1. Sc at the Σ3 (111)[1-10] symmetric tilt grain boundary in bcc Mo, substituting on the most open Mo site, one solute atom per 0.69 nm²: r2SCAN (remark: this method missed its lab check) segregation energy relative to a substitutional site in bulk Mo (negative = favorable segregation) -0.45 eV